Relaxed structures from a DFT study of Mg substituting for Cu at the Σ5 (310)[001] symmetric tilt grain boundary in fcc Cu; one Mg atom per 0.20 nm² of boundary, pulled along its normal at 0 K with the lateral lattice held, 40-site bicrystal 3.6 Å across at its narrowest with boundaries 12 Å apart

They can include metastable forms, forms that only their symmetry keeps from distorting, and reference structures, such as a clean host or a free molecule. Many lattices were held, and may come from another functional. Learned potentials proposed many of the starting structures, and made any amorphous part.

A periodic cell (38 Cu and 2 Mg atoms), relaxed in RPBE with the lattice held, which leaves a tensile stress of 6.4 GPa along z:
40
Lattice="3.6801 0 0 0 5.8187 0 0 0 25.384" pbc="T T T"
Cu 0.909 0.984 0
Cu 0.91 3.131 1.311
Cu 2.75 1.39 1.797
Cu 0.91 5.481 2.339
Cu 2.75 3.756 3.026
Cu 0.91 1.986 3.636
Cu 2.75 0.262 4.215
Cu 0.91 4.35 4.818
Cu 2.75 2.601 5.444
Cu 0.91 0.861 6.046
Cu 2.75 4.948 6.644
Cu 0.91 3.208 7.246
Cu 2.75 1.459 7.872
Cu 0.91 5.547 8.476
Cu 2.75 3.823 9.054
Cu 0.91 2.053 9.664
Cu 2.75 0.328 10.352
Cu 0.91 4.42 10.894
Cu 2.75 2.679 11.379
Mg 0.91 1.042 12.688
Cu 2.75 4.824 12.692
Cu 2.749 2.678 14.003
Cu 0.909 4.419 14.489
Cu 2.749 0.328 15.031
Cu 0.909 2.053 15.719
Cu 2.749 3.823 16.328
Cu 0.909 5.546 16.907
Cu 2.749 1.459 17.51
Cu 0.909 3.208 18.136
Cu 2.749 4.948 18.738
Cu 0.909 0.861 19.336
Cu 2.749 2.601 19.938
Cu 0.909 4.35 20.564
Cu 2.749 0.262 21.168
Cu 0.909 1.986 21.746
Cu 2.749 3.756 22.356
Cu 0.909 5.48 23.045
Cu 2.75 1.389 23.586
Cu 0.909 3.129 24.07
Mg 2.749 4.766 25.379

A periodic cell (38 Cu and 2 Mg atoms), relaxed in RPBE with the lattice held, which leaves a tensile stress of 9.3 GPa along z:
40
Lattice="3.6801 0 0 0 5.8187 0 0 0 26.1024" pbc="T T T"
Cu 0.906 0.997 0
Mg 2.746 4.753 0.002
Cu 0.906 3.118 1.37
Cu 2.747 1.373 1.874
Cu 0.907 5.472 2.421
Cu 2.747 3.745 3.132
Cu 0.907 1.981 3.748
Cu 2.747 0.257 4.346
Cu 0.907 4.346 4.965
Cu 2.747 2.602 5.602
Cu 0.907 0.864 6.216
Cu 2.747 4.952 6.834
Cu 0.907 3.214 7.448
Cu 2.747 1.47 8.086
Cu 0.907 5.558 8.704
Cu 2.747 3.835 9.302
Cu 0.908 2.071 9.918
Cu 2.748 0.344 10.627
Cu 0.908 4.443 11.177
Cu 2.748 2.696 11.68
Mg 0.908 1.061 13.051
Cu 2.747 4.816 13.052
Cu 2.747 2.695 14.422
Cu 0.907 4.441 14.926
Cu 2.747 0.342 15.472
Cu 0.907 2.068 16.184
Cu 2.747 3.834 16.799
Cu 0.907 5.557 17.398
Cu 2.747 1.468 18.016
Cu 0.907 3.212 18.654
Cu 2.746 4.95 19.268
Cu 0.906 0.862 19.885
Cu 2.746 2.6 20.5
Cu 0.906 4.344 21.137
Cu 2.746 0.256 21.756
Cu 0.906 1.98 22.354
Cu 2.746 3.744 22.969
Cu 0.906 5.471 23.68
Cu 2.746 1.372 24.228
Cu 0.906 3.119 24.731

A periodic cell (38 Cu and 2 Mg atoms), relaxed in RPBE with the lattice held, which leaves a tensile stress of 11.4 GPa along z:
40
Lattice="3.6801 0 0 0 5.8187 0 0 0 26.8208" pbc="T T T"
Mg 2.744 4.749 -0.001
Cu 0.904 3.117 1.451
Cu 2.744 1.365 1.952
Cu 0.904 5.47 2.519
Cu 2.744 3.74 3.248
Cu 0.904 1.977 3.866
Cu 2.744 0.255 4.48
Cu 0.904 4.343 5.114
Cu 2.744 2.601 5.761
Cu 0.904 0.864 6.386
Cu 2.744 4.954 7.02
Cu 0.904 3.216 7.644
Cu 2.744 1.474 8.293
Cu 0.904 5.563 8.925
Cu 2.744 3.84 9.54
Cu 0.904 2.078 10.158
Cu 2.744 0.348 10.887
Cu 0.904 4.454 11.454
Cu 2.744 2.701 11.955
Mg 0.904 1.071 13.407
Cu 2.744 4.783 13.408
Cu 2.744 2.702 14.861
Cu 0.904 4.454 15.362
Cu 2.744 0.349 15.928
Cu 0.904 2.08 16.657
Cu 2.744 3.842 17.275
Cu 0.904 5.564 17.891
Cu 2.745 1.476 18.523
Cu 0.904 3.218 19.171
Cu 2.745 4.955 19.796
Cu 0.905 0.866 20.43
Cu 2.744 2.603 21.055
Cu 0.904 4.345 21.702
Cu 2.745 0.257 22.335
Cu 0.904 1.979 22.951
Cu 2.745 3.741 23.568
Cu 0.904 5.472 24.298
Cu 2.744 1.367 24.864
Cu 0.904 3.118 25.365
Cu 0.904 1.037 26.818

A periodic cell (38 Cu and 2 Mg atoms), relaxed in RPBE with the lattice held, which leaves a tensile stress of 12.7 GPa along z:
40
Lattice="3.6801 0 0 0 5.8187 0 0 0 27.5393" pbc="T T T"
Mg 2.743 4.74 -0.001
Cu 0.903 3.118 1.579
Cu 2.744 1.358 2.042
Cu 0.904 5.471 2.652
Cu 2.743 3.735 3.386
Cu 0.904 1.973 4.003
Cu 2.743 0.252 4.627
Cu 0.903 4.34 5.272
Cu 2.743 2.599 5.925
Cu 0.903 0.862 6.558
Cu 2.743 4.951 7.203
Cu 0.903 3.214 7.835
Cu 2.743 1.474 8.489
Cu 0.903 5.561 9.134
Cu 2.743 3.841 9.757
Cu 0.903 2.08 10.374
Cu 2.743 0.343 11.109
Cu 0.903 4.456 11.719
Cu 2.743 2.695 12.18
Mg 0.903 1.077 13.761
Cu 2.744 4.705 13.766
Cu 2.743 2.695 15.35
Cu 0.903 4.456 15.814
Cu 2.743 0.343 16.425
Cu 0.903 2.08 17.158
Cu 2.743 3.842 17.774
Cu 0.903 5.563 18.398
Cu 2.743 1.476 19.043
Cu 0.903 3.217 19.697
Cu 2.743 4.954 20.329
Cu 0.903 0.865 20.975
Cu 2.743 2.602 21.607
Cu 0.903 4.343 22.26
Cu 2.743 0.256 22.905
Cu 0.903 1.976 23.529
Cu 2.743 3.738 24.146
Cu 0.903 5.475 24.881
Cu 2.744 1.362 25.489
Cu 0.903 3.123 25.953
Cu 0.903 1.109 27.533

A periodic cell (38 Cu and 2 Mg atoms), relaxed in RPBE with the lattice held, which leaves a tensile stress of 13.1 GPa along z:
40
Lattice="3.6801 0 0 0 5.8187 0 0 0 28.2577" pbc="T T T"
Cu 0.912 3.131 1.747
Cu 2.753 1.357 2.155
Cu 0.913 5.475 2.848
Cu 2.753 3.731 3.553
Cu 0.913 1.974 4.161
Cu 2.754 0.255 4.793
Cu 0.913 4.339 5.444
Cu 2.753 2.601 6.099
Cu 0.913 0.866 6.731
Cu 2.752 4.957 7.384
Cu 0.913 3.22 8.018
Cu 2.752 1.481 8.673
Cu 0.912 5.566 9.324
Cu 2.753 3.849 9.955
Cu 0.913 2.091 10.563
Cu 2.753 0.347 11.27
Cu 0.913 4.465 11.963
Cu 2.753 2.691 12.369
Mg 0.913 1.085 14.127
Cu 2.753 4.59 14.12
Cu 2.754 2.695 15.875
Cu 0.914 4.468 16.283
Cu 2.754 0.35 16.974
Cu 0.913 2.094 17.681
Cu 2.753 3.852 18.29
Cu 0.913 5.568 18.92
Cu 2.753 1.483 19.572
Cu 0.913 3.222 20.226
Cu 2.753 4.958 20.861
Cu 0.913 0.868 21.512
Cu 2.753 2.603 22.147
Cu 0.914 4.341 22.801
Cu 2.753 0.257 23.451
Cu 0.913 1.974 24.083
Cu 2.752 3.731 24.692
Cu 0.913 5.475 25.399
Cu 2.752 1.356 26.092
Cu 0.913 3.13 26.497
Mg 2.751 4.736 28.244
Cu 0.911 1.233 28.25

A periodic cell (38 Cu and 2 Mg atoms), relaxed in RPBE with the lattice held, which leaves a tensile stress of 13.0 GPa along z:
40
Lattice="3.6801 0 0 0 5.8187 0 0 0 28.6169" pbc="T T T"
Cu 0.915 1.297 0
Mg 2.756 4.726 -0.001
Cu 0.915 3.137 1.822
Cu 2.755 1.357 2.217
Cu 0.916 5.475 2.945
Cu 2.756 3.73 3.629
Cu 0.916 1.977 4.233
Cu 2.756 0.26 4.869
Cu 0.915 4.343 5.52
Cu 2.756 2.606 6.173
Cu 0.916 0.871 6.806
Cu 2.755 4.961 7.458
Cu 0.915 3.227 8.091
Cu 2.755 1.491 8.744
Cu 0.915 5.573 9.395
Cu 2.755 3.855 10.034
Cu 0.915 2.103 10.636
Cu 2.756 0.357 11.308
Cu 0.916 4.473 12.053
Cu 2.756 2.692 12.447
Mg 0.915 1.098 14.307
Cu 2.756 4.499 14.308
Cu 2.756 2.685 16.162
Cu 0.916 4.466 16.554
Cu 2.756 0.349 17.293
Cu 0.915 2.095 17.971
Cu 2.755 3.849 18.572
Cu 0.914 5.565 19.21
Cu 2.755 1.483 19.862
Cu 0.914 3.22 20.513
Cu 2.754 4.954 21.149
Cu 0.915 0.865 21.799
Cu 2.755 2.599 22.433
Cu 0.914 4.336 23.086
Cu 2.755 0.253 23.737
Cu 0.915 1.97 24.374
Cu 2.755 3.724 24.978
Cu 0.914 5.468 25.659
Cu 2.755 1.351 26.389
Cu 0.914 3.131 26.788

A periodic cell (38 Cu and 2 Mg atoms), relaxed in RPBE with the lattice held, which leaves a tensile stress of 13.1 GPa along z:
40
Lattice="3.6801 0 0 0 5.8187 0 0 0 28.4373" pbc="T T T"
Cu 0.909 3.13 1.779
Cu 2.75 1.351 2.18
Cu 0.909 5.469 2.899
Cu 2.749 3.723 3.588
Cu 0.91 1.969 4.192
Cu 2.75 0.251 4.828
Cu 0.908 4.333 5.48
Cu 2.748 2.595 6.134
Cu 0.908 0.86 6.767
Cu 2.749 4.95 7.42
Cu 0.911 3.215 8.053
Cu 2.751 1.477 8.707
Cu 0.909 5.559 9.358
Cu 2.75 3.841 9.995
Cu 0.91 2.088 10.599
Cu 2.75 0.342 11.287
Cu 0.91 4.46 12.007
Cu 2.751 2.681 12.409
Mg 0.911 1.095 14.24
Cu 2.752 4.55 14.202
Cu 2.75 2.703 16.013
Cu 0.912 4.48 16.408
Cu 2.754 0.363 17.125
Cu 0.911 2.108 17.818
Cu 2.753 3.864 18.425
Cu 0.913 5.581 19.058
Cu 2.752 1.497 19.71
Cu 0.913 3.235 20.364
Cu 2.754 4.969 20.997
Cu 0.912 0.879 21.65
Cu 2.753 2.614 22.283
Cu 0.913 4.352 22.937
Cu 2.753 0.268 23.589
Cu 0.914 1.985 24.223
Cu 2.753 3.739 24.829
Cu 0.911 5.484 25.523
Cu 2.753 1.365 26.236
Cu 0.912 3.142 26.635
Cu 0.91 1.271 28.422
Mg 2.75 4.735 28.42
